amorphous InGaZnO4 with a surface OH density of 6.9 nm⁻², surface O atom (bonded to H and Ga, and to Hf of the adsorbate; donating an H bond to O; 1.4 Å below the adsorbate-free surface's top heavy atom) beside the adsorbed product of the step O-Hf(NMe2)3* + H2O → O-Hf(NMe2)2(OH)* + HNMe2 (earlier: Hf(NMe2)4 binds at O-H and loses NMe2 as HNMe2), coverage = 0.86/nm2 by r2SCAN+rVV10 (remark: one small patch, and a learned potential made the glass; the surface is metastable, as it has a lower form; the product may have lower forms) -> O–H bond length 0.97 angstrom, O–Ga bond length 2.02 angstrom, O(surface)-Hf(adsorbate) bond distance 2.14 angstrom, length of the hydrogen bond donated to oxygen, measured between H and the acceptor 2.11 angstrom
amorphous Ta2O5 with a surface OH density of 4.7 nm⁻², surface O atom (bonded to H and Ta, and to Ta of the adsorbate; 2.2 Å below the adsorbate-free surface's top heavy atom) beside the adsorbed product of the step O-H* + Ta(NtBu)(NEt2)3 → O-Ta(NtBu)(NEt2)2* + HNEt2, coverage = 0.79/nm2 by r2SCAN+rVV10 (remark: one small patch, and a learned potential made the glass; the surface is metastable, as it has a lower form; the product may have lower forms) -> O–H bond length 0.97 angstrom, O–Ta bond length 2.10 angstrom, O(surface)-Ta(adsorbate) bond distance 2.16 angstrom
hydroxylated monoclinic ZrO2(-111), with 4.5 bridging OH per nm², surface O atom (bonded to H and Zr, and to Hf of the adsorbate; 0.2 Å above the adsorbate-free surface's top heavy atom) beside intact adsorbed Hf(MeCp)2Me(OMe), coverage 0.75 per nm² by r2SCAN+rVV10 -> O–H bond length 0.96 angstrom, O–Zr bond length 2.15 angstrom, O(surface)-Hf(adsorbate) bond distance 2.26 angstrom
hydroxylated wurtzite ZnO(0001), with 5.6 bridging OH per nm², surface O atom (bonded to H and 2 Zn; accepting an H bond from O; 0.3 Å above the adsorbate-free surface's top heavy atom) beside intact adsorbed SiH2Cl2, coverage 0.92 per nm² by r2SCAN+rVV10 (remark: the slab has an unscreened polarization field; at best metastable, as a reacted form is lower; a bond of the surface opens) -> O–H bond length 0.96 angstrom, min. O-Zn bond distance 2.03 angstrom, O-Zn bond length (max) 2.25 angstrom, H···A contact length of the accepted hydrogen bond (D = O) 1.57 angstrom
(101) surface of α-cristobalite SiO2 with a single-silanol density of 4.9 nm⁻², surface O atom (bonded to H and Si, and to V of the adsorbate; 0.2 Å below the adsorbate-free surface's top heavy atom) beside the adsorbed product of the step O-VOCl2* + H → O-VOCl* + HCl (earlier: VOCl3 binds at O-H and loses Cl as HCl), coverage = 0.61/nm2 by r2SCAN+rVV10 (remark: the product may have lower forms) -> O–H bond length 0.97 angstrom, O–Si bond length 1.69 angstrom, surface–adsorbate O–V bond length 2.06 angstrom